First-principles data

r²SCAN+rVV10 predicts that a surface Ga atom (bonded to 3 O, and to O of the adsorbate; 1.5 Å below the adsorbate-free surface's top heavy atom) beside the adsorbed product of the step O-SnBr3* + H2O → O-SnBr2(OH)* + HBr (earlier: SnBr4 binds at O-H and loses Br as HBr) on non-crystalline InGaZnO4 carrying 6.9 OH per nm² of surface (adsorbate coverage of 0.86 per nm²) (remark: one small patch, and a learned potential made the glass; the surface is metastable, as it has a lower form; the product may have lower forms) has a length of the shortest gallium–oxygen bond of 1.80 Å, a longest Ga–O bond of 1.87 Å and a Ga–O bond length to the adsorbate of 1.91 Å.

r²SCAN+rVV10 gives a surface Ga atom (bonded to 4 O, and to F of the adsorbate; 1.9 Å below the adsorbate-free surface's top heavy atom) beside reacted HF (split into F (on Ga) and H2O (with OH from the slab, with no bond to the surface)) on hydroxylated β-Ga2O3(010), with 5.8 terminal OH and 5.8 bridging OH per nm² (coverage 0.73 per nm²) (remark: other products may be lower) a length of the shortest gallium–oxygen bond of 1.86 Å, a longest Ga–O bond of 2.09 Å and a Ga–F bond length to the adsorbate of 1.83 Å.